| crystal | symmetry | theory | me* (10° from [1−10]) [m_e] | me* (10° from [110]) [m_e] |
|---|---|---|---|---|
| RbCo(SeO4)2 | P-1 | r2SCAN+U | 3.0 | 8.2 |